DFT results

formula	symmetry	theory	result
Ag<sub>2</sub>C<sub>2</sub>O<sub>5</sub>	P1, No. 1	r²SCAN shifted to the HSE06 gap	refractive index for 589 nm light polarised at an angle of 37° to the a-axis 1.67; refractive index (589 nm, 37° from c) 1.86; RI at 589 nm (vibration direction 15° from b) 1.91
C<sub>7</sub>H<sub>7</sub>N<sub>2</sub>O<sub>8</sub>Pr	P-1, No. 2	r²SCAN+rVV10 shifted to the HSE06 gap	refractive index for 589 nm light polarised at an angle of 44° to the a-axis 1.56; RI at 589 nm (vibration direction 56° from b) 1.77; refractive index (589 nm, 48° from c) 1.86
C6H6ClN5	P21	r²SCAN+rVV10 shifted to the HSE06 gap	refractive index for 589 nm light polarised at an angle of 44° to the a-axis 1.62; refractive index (589 nm, 44° from c) 1.92; RI at 589 nm (along b) 1.99
Y(OH)<sub>2</sub>F	P2<sub>1</sub>/m, No. 11	r²SCAN shifted to the HSE06 gap	refractive index (589 nm, 54° from c) 1.67; refractive index for 589 nm light polarised at an angle of 25° to the a-axis 1.68; RI at 589 nm (along b) 1.68